Within HSE, a thin film exposing the (110) face of SnLi$_{2}$K$_{2}$Te$_{4}$ (ca. 9 Å thick, in the ordered crystal's own setting) is found to have an ionization energy of 6.1 eV. B substituting for N (B$_{\mathrm{N}}$) (site 6 of 7) in monoclinic TiZr$_{5}$HfN$_{7}$ (Cm) (1 out of 21) was studied in HSE, where its mean density of states in a window of roughly ±0.4 eV centred on E$_{F}$ equals 0.273 states/eV per atom. A (100) slab of tetragonal RhIr$_{3}$ (I4/mmm) (t$_{film}$ = 3.8 Å) was studied in HISS, where its mean density of states in a window of roughly ±0.2 eV centred on E$_{F}$ equals 1.055 states/eV per atom. Within r2SCAN+SOC, a neutral Pd-on-Ga antisite (Pd$_{\mathrm{Ga}}$) in cubic Ga$_{2}$PdRu (Fm$\bar{3}$m) (32-atom cell, μ$_{i}$ = μ$_{i}$(pure element)) is found to have a defect formation enthalpy ΔH$_{f}$ of 0.4 eV.